Calculated properties

We ran PBEsol ΔSCF on r2SCAN+rVV10 geometries on a surface Ir atom (bonded to 9 Ir, and to Al of the adsorbate; level with the adsorbate-free surface's top heavy atom; one of 2 alike) beside the adsorbed product of the step AlMe2(OiPr) → AlMe(OiPr)* + Me* on bare Ir(111) slab (0.98 nm⁻² coverage) (remark: its lab check passed, but had no case like this; the product may have lower forms) and found that its Ir 4f7/2 core-level binding energy (CLBE, Fermi-level reference, aligned to one measured peak) is 60.27 eV and its Ir 4f7/2 binding energy shift relative to the substrate peak is -0.54 eV.